LDA run on Ga₃InCu(010) in P2₁/m, no. 11, film thickness 3.9 Å (remark: doubtful) finished: near-Fermi-level density of states (DOS, window half-width ≈ 0.2 eV) = 0.335 states/eV per atom
r²SCAN+rVV10 run on AlOCl in Pca21, sheet, 1 layer finished: energy of cleavage = 0.18 J m⁻²
PET-OMAD-S (machine-learned potential) run on MoAlZrN₃ in I4mm, no. 107 finished: average volume per atom = 10.1 Å3/atom
r2SCAN run on GaLaSrO₄(100) in I4mm, no. 107, film thickness 5.8 Å finished: surface energy γ = 1.33 J m⁻²
r²SCAN+SOC run on Zn₄Mg₆Ba in P-6m2, no. 187 finished: near-Fermi-level density of states (DOS, window half-width ≈ 0.4 eV) = 0.384 states/eV per atom
HSE12s run on ZrHf₂SiC₄ in P3m1, no. 156 finished: calculated direct band gap = 1.975 eV, directional harmonic mean hole mass ⟨1/mh*⟩⁻¹ = 0.879 m₀
PBEsol run on Al₂MgO₄ in Cmcm, no. 63, Te at the Al position, 1 in every 12 substituted finished: substitution energy = 9.45 eV
HSE06 run on PtMnF₆(10-10) in R-3, no. 148, film thickness 6.0 Å (remark: not the ground state) finished: calculated Eg = 0.80 eV
r2SCAN run on ilmenite-type MnNaCl₃(10-11), film thickness 16.2 Å finished: ionisation energy = 5.90 eV
HSE12 run on ScYGe₂(010) in Pmc2₁, no. 26, film thickness 5.6 Å finished: work function Φ = 3.35 eV
r2SCAN run on AlAg₂(010) in Cm, no. 8, film thickness 7.3 Å finished: surface energy γ = 1.06 J m⁻²
r²SCAN+D3(BJ) run on ordered Hf₀.₆Ti₀.₄Se₁.₈Te₀.₂ in P3m1, no. 156 finished: unit-cell edge length a = 3.696 Å, unit cell dimension c = 31.04 Å
r2SCAN run on Pt3Ag2 in P1 finished: near-Fermi-level density of states (DOS, window half-width ≈ 0.4 eV) = 0.789 states/eV per atom
r²SCAN+D3(BJ) run on TaHf₂Se₄Te₂ in P3m1, no. 156, neutral Se monovacancy (site 2 of 4), pure-element reservoirs, 36-atom supercell finished: ΔEf = 4.34 eV
PET-OMat-S (machine-learned potential) run on AlBa₃N₃ in P6₃/m, no. 176 finished: formation energy = -0.71 eV/atom
Stillinger-Weber (force field) run on ordered Hg₀.₂Zn₀.₈S₀.₈Se₀.₂ in Imm2, no. 44 finished: Hill-averaged shear modulus GH = 26.09 GPa, Young's modulus (Voigt–Reuss–Hill average) = 70.48 GPa, ν_VRH = 0.351, aggregate compressional wave velocity VP = 4.681 km s⁻¹, polycrystalline shear wave velocity = 2.245 km s⁻¹, Debye temperature from elastic constants = 270.4 K
vdW-DF-cx run on δ′-Ti₂N in I4₁/amd, no. 141, La at the Ti position, 1 in every 20 substituted (remark: doubtful: it includes the strain energy of another functional's geometry) finished: substitution energy = 3.22 eV
HSE06 run on Ni₂PdSc₃(101) in P4/mmm, no. 123, film thickness 12.0 Å finished: work function Φ = 3.40 eV
vdW-DF-cx run on GaCuMg₂Se₄ in I-42m, no. 121, S at the Se position, 1 in every 20 substituted (remark: doubtful: it includes the strain energy of another functional's geometry) finished: substitution energy = -0.44 eV
r2SCAN run on Ni₄Rh(110) in I4/mmm, no. 139, film thickness 3.6 Å finished: surface energy γ = 2.42 J m⁻²
r2SCAN run on Al₄ZnNi in Fddd, no. 70, Sn at the Al position, 1 in every 16 substituted finished: unit-cell edge length a = 8.255 Å, b lattice parameter = 8.257 Å, unit cell dimension c = 11.48 Å, mean distance between the dopant and its 10 nearest neighbours = 2.805 Å, relative variation of the volume per atom = 1.907 %
r²SCAN+rVV10 run on ScSb₃Se₃Te₃ in Cm, no. 8, Pb at the Sb position (site 2 of 3), 1 in every 9 substituted (remark: doubtful) finished: total spin magnetic moment of the cell = 0.388 μB, maximum local spin moment = 0.042 μB
r²SCAN+D3(BJ) run on ordered PtS₀.₂Se₁.₆Te₀.₂ in P3m1, no. 156, neutral S on the Pt site (site 1 of 5), cell size N_atoms = 45 finished: near-Fermi-level density of states (DOS, window half-width ≈ 0.4 eV) = 0.224 states/eV per atom
SevenNet-l3i5 (machine-learned potential) run on LiMgH3 in R-3, Cd substituting for Li, 1 in 8 finished: substitution energy = 1.90 eV